{"compound": "(101)-oriented α-cristobalite SiO₂ with 4.9 single surface silanol groups per square nanometer", "system": "etch step (*O)2SiF2 + CH2F2(g) → (*O)SiF3 + *OCH2F (CH2F2 breaking the Si-O back bond; once the site has reacted with 1 HF), 1.63 nm² slab model", "method": "transition-state theory on HSE06-D3(BJ)//r2SCAN+rVV10 with a CCSD(T) cluster correction", "remark": "r2SCAN+rVV10 missed its lab check on barriers", "log10 of the forward rate per vacant site (s⁻¹) from the gas at a reactant partial pressure of 1 Torr and 25 °C": -37.9, "log10 of the forward rate per vacant site (s⁻¹) from the gas at a reactant partial pressure of 1 Torr and 250 °C": -21.1, "log10 of the forward rate per vacant site (s⁻¹) from the gas at a reactant partial pressure of 1 Torr and 600 °C": -11.9, "log10 k (k in s⁻¹, reaction from the adsorbed state, 25 °C)": -31.9, "log10 k (k in s⁻¹, reaction from the adsorbed state, 250 °C)": -13.3, "log10 k (k in s⁻¹, reaction from the adsorbed state, 600 °C)": -3.4}
{"compound": "dimer-reconstructed Si(100)-(2×1) surface with each dimer atom capped by one F", "system": "etch step (*Si)2(*SiF)GeF + HF(g) → (*Si)(*SiF)GeF2 + *SiH (HF breaking the Ge-Si back bond; Ge in place of the reacting Si atom), A = 1.18 nm² per surface cell", "method": "transition-state theory on ωB97M-V//r2SCAN+rVV10", "remark": "r2SCAN+rVV10 missed its lab check on barriers", "base-10 logarithm of the forward rate per unoccupied site in s⁻¹, from the gas at 1 Torr, 25 °C": -21.4, "base-10 logarithm of the forward rate per unoccupied site in s⁻¹, from the gas at 1 Torr, 250 °C": -10.9, "base-10 logarithm of the forward rate per unoccupied site in s⁻¹, from the gas at 1 Torr, 600 °C": -5.3, "log10 of the surface reaction rate constant in s⁻¹ at 25 °C, from the adsorbed state": -20.2, "log10 of the surface reaction rate constant in s⁻¹ at 250 °C, from the adsorbed state": -6.0, "log10 of the surface reaction rate constant in s⁻¹ at 600 °C, from the adsorbed state": 1.5}